SmThNF4 [R-3m] by PBEsol -> formation energy -3.57 eV/atom